Computed values

WC gives filled skutterudite CaFe4Sb12 (FM state) (remark: doubtful: it includes the strain energy of another functional's geometry) a formation energy from the elements of -0.22 eV/atom. GGA-PBEsol gives TiNi4Pt5 (P4/mmm) a formation energy from the elements of -0.28 eV/atom. GGA-PBEsol predicts that Li3NbO4 (I-42m) has a formation energy from the elements of -2.43 eV/atom. r²SCAN predicts that La3Al15Ti5O37 (Cc) (remark: doubtful: the cell isn't fully relaxed) has a formation energy from the elements of -3.27 eV/atom. GGA-PBEsol predicts that NaPbSeF (P4/nmm) has a formation energy from the elements of -1.29 eV/atom. MS2 gives Zr4Ni5Ag3Sn4 (P-43m) (remark: doubtful: it includes the strain energy of another functional's geometry) a formation energy from the elements of -0.37 eV/atom. GAM gives KAg2TlSe2 (P-3m1) a formation energy from the elements of -0.40 eV/atom. DFT-LDA predicts that Ba3Sr2Nb4O15 (P3m1) (remark: doubtful: it includes the strain energy of another functional's geometry) has a formation energy from the elements of -3.31 eV/atom. mBEEF gives LuSc5Se4Te4 (P-1) (remark: doubtful: it includes the strain energy of another functional's geometry) a formation energy from the elements of -1.59 eV/atom. DFT-LDA predicts that VRe (P2_1/m) (remark: doubtful: it includes the strain energy of another functional's geometry) has a formation energy from the elements of -0.25 eV/atom. MS0 predicts that Li2RaSiSe4 (I-42m) has a formation energy from the elements of -1.30 eV/atom. r²SCAN predicts that ZrVSi2O7 (C2) (FM state) has a formation energy from the elements of -3.09 eV/atom. r²SCAN gives InBPSb (P-4m2) a formation energy from the elements of 0.18 eV/atom. r2SCAN+rVV10 gives SnBiTe3 (P2_1/m) a formation energy from the elements of -0.23 eV/atom. r²SCAN predicts that Rh4CoNiZn6 (I4/mmm) has a formation energy from the elements of -0.33 eV/atom. r²SCAN gives Ir5NiSi6 (C2/m) (remark: doubtful: it includes the strain energy of another functional's geometry) a formation energy from the elements of -0.44 eV/atom. r2SCAN+SOC predicts that MgIn2SeSTe2 (Pc) (remark: doubtful: it includes the strain energy of another functional's geometry) has a formation energy from the elements of -0.78 eV/atom. PET-MAD-S 1.6 (machine-learned potential) predicts that Cs3RbNa2BiAs (P3m1) has a formation energy from the elements of -0.48 eV/atom. GGA-PBEsol predicts that AuCo4NiSn2 (Amm2) has a formation energy from the elements of 0.06 eV/atom. HSE gives W2Sn3S6Se4 (P3m1) (remark: doubtful: it includes the strain energy of another functional's geometry) a formation energy from the elements of -0.29 eV/atom. DFT-LDA gives Zr4FeNiAs2 (Pm) (remark: doubtful: it includes the strain energy of another functional's geometry) a formation energy from the elements of -0.82 eV/atom. HSE gives CrGaF6 (P-3) a formation energy from the elements of -2.91 eV/atom. GGA-PBEsol predicts that Li4Co3IrTe8 (R-3m) has a formation energy from the elements of -0.27 eV/atom. GGA-PBEsol gives ordered Rb0.5Na0.5BiTi2O6 (Amm2) a formation energy from the elements of -2.51 eV/atom. HSE gives In2Al4P5Sb (P3m1) (remark: doubtful: it includes the strain energy of another functional's geometry) a formation energy from the elements of -0.48 eV/atom. vdW-DF-cx predicts that PtLi7 (Fm-3m) (remark: doubtful: it includes the strain energy of another functional's geometry) has a formation energy from the elements of -0.13 eV/atom. PBEsol+D3 predicts that SiP2O6F2 (P-3) (remark: doubtful: it includes the strain energy of another functional's geometry) has a formation energy from the elements of -2.48 eV/atom. DFT-LDA gives Ta3Nb2VAs3P3 (C2) (remark: doubtful: it includes the strain energy of another functional's geometry) a formation energy from the elements of -0.81 eV/atom. r²SCAN gives SbIn3S4Te2 (Cm) a formation energy from the elements of -0.47 eV/atom. GGA-PBEsol predicts that Mn4Pt2ZnCu (C222) has a formation energy from the elements of -0.22 eV/atom. r2SCAN+rVV10 predicts that Ca2CrO4 (I4/mmm) (remark: doubtful: it includes the strain energy of another functional's geometry) has a formation energy from the elements of -2.89 eV/atom. GGA-PBEsol predicts that AgCdAsS4 (I-4) has a formation energy from the elements of -0.19 eV/atom.